Computed values

Crystal; Space group; Case; Theory; Remark; Surface energy [J/m2]
triclinic Sr3Ca3Ti2Ge4O18(0 1 1) surface; P1, triclinic; -; r²SCAN; -; 1.3
Sn2TeS; R-3m; (11-23) surface; r²SCAN+rVV10; perhaps lowered by a distortion; 0.3
orthorhombic Co9Si(1 0 0) surface; Imma, orthorhombic; -; r²SCAN; -; 2.3
tetragonal CoMnN2(1 1 2) surface; I-42d, tetragonal; -; r²SCAN; -; 1.4